Simulation summary

rev-vdW-DF2 predicts that Ru(CO)2 adsorbed on Ru/Si-terminated CsCl-type RuSi(110) has a Bader charge on the adsorbate (net) of -0.82 e, a work-function difference between the surface with and without the adsorbate, one adsorbate per 0.97 nm² of 0.26 eV and a highest adsorbate normal-mode frequency (harmonic approximation) of 1933 cm^-1.
ωB97M-V//ωB97X-D3(BJ) predicts that gaseous HNCO (name: isocyanic acid) (remark: the ion is at best metastable) has a contribution of carbon 2p atomic orbitals to the molecular orbital holding the excess electron in the relaxed anion of 28 %, a contribution of oxygen 2p atomic orbitals to the molecular orbital holding the excess electron in the relaxed anion of 21 %, a contribution of nitrogen 2p atomic orbitals to the molecular orbital holding the excess electron in the relaxed anion of 16 %, a contribution of carbon 2s atomic orbitals to the molecular orbital holding the excess electron in the relaxed anion of 15 %, an excess-electron MO fraction outside the free atoms' occupied AO shells (optimized anion) of 20 % and a r_rms (added-electron orbital, anion at its optimized geometry) of 1.8 Å.
HSE06 ΔSCF predicts that a Hf atom (bonded to 6 O at 2.01 to 2.30 Å; 6.1 Å into the amorphous HfO2 from the interface) in a stack of atomistic model 2 of the all-amorphous HfO2-on-SiO2 stack (remark: atoms' shifts narrowly missed their lab check; one small model of the interface; the frozen core made Hf's shifts 21% too large in test molecules) has a Hf 4f binding energy shift relative to the average inside the amorphous HfO2 of 0.15 eV.
r2SCAN+rVV10//rev-vdW-DF2 predicts that the reaction SiCl2F2* → SiClF2* + Cl* on Si-terminated tetragonal WSi2(112) (remark: not checked against measurements) has a surface reaction energy ΔE, each adsorbate in its own cell of -1.44 eV.
harmonic transition-state theory on RPBE//rev-vdW-DF2 predicts that the reaction HCOOH* → HCO* + OH* on Ru(0001) precovered with 1.3 PhEt per nm² (1.59 nm² cell, PhEt: ethylbenzene) (remark: an adsorbed state may be short-lived) has a log10 of the reverse rate constant in s⁻¹ at 300 °C, per site at unit coverages of 5.6.
r2SCAN predicts that Ca–Si vacancy pair in orthorhombic calcium monosilicide in Cmcm, #63 (remark: not checked against measurements; a lower path may exist; uses lower magnetic states in which it wasn't relaxed) has an a-axis migration volume of -0.5 Å^3, a Vineyard attempt frequency along a of 610 THz and an imaginary mode frequency at the transition state (absolute value), hop along a of 3.6 THz.
LAK + Boltzmann transport with a constant mean free path gives orthorhombic Y2Ni2Sn in Immm, #71 (r2SCAN-optimized geometry with lattice parameters a < b < c) (remark: not checked against measurements) a [ρ(B) − ρ(0)]/ρ(0) (orbital, B ⊥ J, mean of three axes, Bλ = 100 T nm) of 1.6 %, a [ρ(B) − ρ(0)]/ρ(0) (orbital, B ⊥ J, mean of three axes, Bλ = 1000 T nm) of 46 %, a longitudinal orbital MR (three-axis average, field × mean free path = 100 T nm) of 0.67 % and a longitudinal orbital MR (three-axis average, field × mean free path = 1000 T nm) of 15 %.
HSE06 predicts that oxygen vacancy near the Si4O5N2/Si(001) interface (0.3 Å into the amorphous Si4O5N2 from interface 1, total charge +1, reaction: Si-H-Si → Si-Si + H on a nearby anion) (remark: one path at one site in one model; an end point may not be fully relaxed; more than one step, with one saddle converged; the path dips below its start; not checked against measurements) has a forward energy barrier of 1.70 eV.
RPBE-D3//r2SCAN+rVV10 predicts that AlMe2Cl adsorbed on amorphous SiO2 with 4.1 OH per nm² (associative (non-dissociative) adsorption at 0.69 nm⁻²) (remark: the same calculation in r2SCAN+rVV10 missed its lab check; one small patch, and a learned potential made the glass; the surface is metastable, as it has a lower form) has a ΔE_ads relative to ½ [Al(CH3)2Cl]2(g) of -0.69 eV.
PBEsol on r2SCAN+rVV10 geometries gives a free-standing (101) film of 8 cation layers cut from polar orthorhombic (Pca21) HfO2 (polar axis c, with 1 HCl taken up on each face per 36 Å² cell) (remark: not checked against measurements; it may have no barrier to the lower form; sensitive to the arrangement of H; only metastable) a vacuum level offset ΔE_vac (positive polar face minus negative polar face) of -2.08 eV.
transition-state theory on HSE06-D3(BJ)//r2SCAN+rVV10 gives the etch step (*Si)2(*SiH)SiF + H2O2(g) → (*Si)2SiF(OH) + *SiH(OH) (H2O2 breaking the Si-Si dimer bond) on H-terminated Si(100)-(2×1), one H per dimer atom (cell area 1.18 nm²) (remark: r2SCAN+rVV10 missed its lab check on barriers; a higher saddle may lie on the way; a lower path may exist; a structure isn't fully relaxed; other bonds change too) a base-10 logarithm of the forward rate per unoccupied site in s⁻¹, from the gas at 1 Torr, 25 °C of -21.9, a base-10 logarithm of the forward rate per unoccupied site in s⁻¹, from the gas at 1 Torr, 250 °C of -11.7 and a base-10 logarithm of the forward rate per unoccupied site in s⁻¹, from the gas at 1 Torr, 600 °C of -6.0.
PBE0-D3(BJ)//ωB97X-D3(BJ) gives the gas-phase dissociative electron attachment e⁻ + SnMe3(SiH3) → SnMe3⁻ + SiH3 (remark: not checked against measurements) a thermodynamic energy threshold E_thr at 0 K of 1.34 eV.
transition-state theory on r2SCAN+rVV10 gives the reaction GeH4(g) → GeH3* + H* (dissociative adsorption; GeH3 goes to the Si atom and H to the As atom) at the two atoms of one dimer (bare Si and bare As) on adsorbate-free Si(001)-(2×1) (surface supercell of 2.36 nm²) (remark: this method missed its lab check on barriers; a lower path may exist) a log10 of the rate in s⁻¹ per unoccupied site for gas-phase reactant at 1 Torr crossing the barrier at 400 °C of -2.3, a log10 of the rate in s⁻¹ per unoccupied site for gas-phase reactant at 1 Torr crossing the barrier at 600 °C of -0.9, a log10 of the rate in s⁻¹ per unoccupied site for gas-phase reactant at 1 Torr crossing the barrier at 800 °C of 0.0 and a log10 of the rate in s⁻¹ per unoccupied site for gas-phase reactant at 1 Torr crossing the barrier at 1000 °C of 0.6.
PBEsol on r2SCAN geometries gives slip by 1/2[10-1] on the (111) plane in tetragonal CuAu in P4/mmm, #123 (remark: not checked against measurements) a γ_usf, relaxed parallel as well as perpendicular to the slip plane of 223 mJ/m².
r2SCAN+rVV10//rev-vdW-DF2 gives the reaction SiClOC(CH3)(CHC(CH3)(O))* → SiOC(CH3)(CHC(CH3)(O))* + Cl* on Co/Si-terminated CoSi(100) (remark: the same calculation in rev-vdW-DF2 missed its lab check; a lower path, on which other bonds change too, may exist; the slab's lower magnetic state isn't used) an activation energy from the adsorbed reactant of 0.67 eV.
PBEsol ΔSCF on r2SCAN+rVV10 geometries predicts that a surface Zn atom (bonded to 3 O; 1.6 Å below the adsorbate-free surface's top heavy atom; one of 2 alike) beside intact adsorbed aniline on hydroxylated wurtzite ZnO(0001) (5.6 bridging OH/nm²) (areal coverage of 0.92 per square nanometer) (remark: the slab has an unscreened polarization field; the slab's own field lowers the top's lines by roughly 0.2 eV against the substrate's; its calibration, in a metal, may not carry over; a bond of the surface opens) has a Zn 2p3/2 BE (vs. E_vac of the adsorbate-free surface, one-point calibration to experiment) of 1024.73 eV.
B2GP-PLYP-D3(BJ)//ωB97X-D3(BJ) predicts that the splitting of a free NbCl4(NCO) molecule into neutral NbCl3(NCO) and Cl fragments (remark: not checked against measurements) has an energy required to break the bond at T = 0 K of 3.14 eV.
RPBE on r2SCAN+rVV10 geometries predicts that one Li atom on free-standing pristine monolayer 1T-HfS2 (remark: the same calculation in r2SCAN+rVV10 missed its lab check; may not be converged) has a transition-state energy for penetration relative to the free atom of 1.04 eV.
ωB97M-V/SMD//B3LYP-D4 gives aqueous Si–Si hydrolysis of the silicon model cluster Si(SiH3)2(OH)–SiH3 (3 additional explicit water molecules, pure water, direct pathway without an adduct, not the lowest path found) (remark: this method missed its lab check) a Δ‡G at 25 °C (greatest increase from the reactants or any preceding local minimum) of 108.4 kJ mol⁻¹.
detailed balance with unit sticking on rev-vdW-DF2 gives AlH(N(CH3)2)2 adsorbed on Al/Co-terminated CoAl(110) (remark: this method missed its lab check on binding energies; some starts fell apart, so it may be short-lived) a log10(kd/s⁻¹) for desorption at 200 °C of -15.1, a log10(kd/s⁻¹) for desorption at 300 °C of -9.2 and a log10(kd/s⁻¹) for desorption at 400 °C of -5.0.
harmonic transition-state theory on RPBE//rev-vdW-DF2 gives the reaction Ni(tmeda)Cl2* + SiCl3* → Ni(tmeda)Cl* + SiCl4* on Ni/Si-terminated NiSi(111) (tmeda: tetramethylethylenediamine) (remark: the path may rise further; only an estimate, as no saddle converged) a log10(kf/s⁻¹) at 200 °C, per site at unit coverages of 2.7, a log10(kf/s⁻¹) at 300 °C, per site at unit coverages of 4.2, a log10(kf/s⁻¹) at 400 °C, per site at unit coverages of 5.3 and a log10 of the reverse rate constant in s⁻¹ at 300 °C, per site at unit coverages of 0.7.
scalar-relativistic CCSD(T) predicts that the boron–mercury neutral-atom pair in isolation (b = 0 trajectory on the lowest electronic state found, as a function of relative translational energy) (remark: not checked against measurements) has a distance of closest approach r0 at E = 1 eV of 1.812 Å, a distance of closest approach r0 at E = 3 eV of 1.621 Å, a distance of closest approach r0 at E = 10 eV of 1.369 Å, a distance of closest approach r0 at E = 30 eV of 1.120 Å, a distance of closest approach r0 at E = 100 eV of 0.859 Å and a distance of closest approach r0 at E = 300 eV of 0.645 Å.
HSE06 on r2SCAN+rVV10 geometries gives rs-Al0.75Sc0.25N doped with 18.8 cat.% Mg and compensated by V_N on 6.25% of the N sites (zero external stress, random alloy modelled by one Al27Sc12Mg9N45 SQS) (remark: this method missed its lab check) a calculated electronic band gap (counting any defect levels) of 2.05 eV.
RPBE predicts that a 4-atom copper cluster on the bare (001) face of β-Mo2N (no reaction with the surface) (remark: the same calculation in r2SCAN+rVV10 missed its lab check; the heaped form may be barely stable, or a saddle) has an energy of the heaped or upright form less the flat-lying form of 1.36 eV.
r2SCAN+rVV10 gives (Y, F) co-doped anatase TiO2 (1 Y_Ti + 1 F_O in 8 f.u.) (lowest in energy of the configurations sampled, Cm structure relaxed to zero stress, undistorted anatase axes a ≤ b) (remark: not checked against measurements; functionals give different space groups) a unit cell parameter a of 3.776 Å, a unit-cell dimension b of 3.820 Å, a c of 10.030 Å, a formula-unit volume of 36.17 Å^3 and a largest absolute difference between a cell angle and 90° of 0.5 degrees.
PBEsol on HSE06 geometries gives a Fe_Ga center in wurtzite gallium mononitride (charge 0, spin 5/2, about C3v symmetry, nucleus: Ga with 4 N at 1.95 Å, 3.18 Å from the atom with the most spin, mean of 3 alike) (remark: the isotropic part lacks core polarization) an isotropic hyperfine parameter a(⁶⁹Ga) of 7.42 MHz and a b(⁶⁹Ga) (axial hf term, A∥ = a + 2b) of 1.29 MHz.
r2SCAN+rVV10 with PBEsol's Born charges and ε∞ predicts that rutile TiO2 ((111) film clamped to the lattice of RuO2, space group C2/m, the ideal rutile cell's axes a ≤ b, single domain at 0 K and fixed strain) (remark: this method missed its lab check; undoped rutile TiO2 comes out much too soft) has a minimum eigenvalue of the total (electronic + ionic) dielectric tensor of 81.6, a median eigenvalue of the static permittivity tensor εs of 171 and a largest eigenvalue of the static dielectric tensor of 378.
harmonic transition-state theory on r2SCAN+rVV10//rev-vdW-DF2 predicts that splitting of SiClCH3* into co-products CH3* and SiCl* on the (111) face of copper (remark: the same calculation in rev-vdW-DF2 missed its lab check on barriers) has a log10(k1/s⁻¹), forward step, T = 200 °C of -0.5, a log10(k1/s⁻¹), forward step, T = 300 °C of 1.7, a log10(k1/s⁻¹), forward step, T = 400 °C of 3.3 and a log10 of the reverse rate constant in s⁻¹ at 300 °C, per site at unit coverages of 7.8.
r2SCAN+rVV10 predicts that a free-standing (111) film of 5 cation layers cut from polar orthorhombic (Pca21) ZrO2 (polar axis c, in-plane lattice relaxed, with areas as cut, with 1 × (OH⁻ added on the positive face and H⁺ added on the negative face) per 46 Å² cell) (remark: not checked against measurements) has a lower principal in-plane strain from the bulk's lattice (positive if tensile) of -2.64 %, a higher principal in-plane strain from the bulk's lattice (positive if tensile) of -0.25 % and an energy gained by relaxing the in-plane lattice of 20.0 meV per cation.
RPBE-D3//r2SCAN+rVV10 predicts that SF6 on a chlorinated rutile TiO2(110) slab with 2.6 terminal and 2.6 bridging Cl per square nanometre (associative (non-dissociative) adsorption at 0.87 nm⁻²) (remark: not checked against measurements; depends on the slab's thickness) has an E_slab+ads − E_slab − E_ads,free of -0.24 eV.
ωB97M-V/SMD//B3LYP-D4 predicts that the second transition state in the aqueous cleavage of the Si-F bond of SiH3-F by water (helped by HF) (3 further explicit waters, etchant at 1 mol/L, associative path; at this point: Si-F breaks and 5 H transfers) has a WBI(Si–F_leaving) of 0.21, a central Si atomic charge (IAO) of 1.02 e and a q_IAO(leaving F) of -0.60 e.
r2SCAN predicts that a Ni_Sr center in cubic strontium titanium trioxide in Pm-3m, #221 has a nearest-neighbour distance dNN of Ni (neighbour: O), charge +2 of 1.79 Å, an off-center displacement of Ni (charge state +2) of 1.14 Å, a nearest-neighbour distance dNN of Ni (neighbour: O), charge +1 of 1.93 Å, an off-center displacement of Ni (charge state +1) of 1.07 Å, a nearest-neighbour distance dNN of Ni (neighbour: O), charge -1 of 2.00 Å and an off-center displacement of Ni (charge state -1) of 1.46 Å.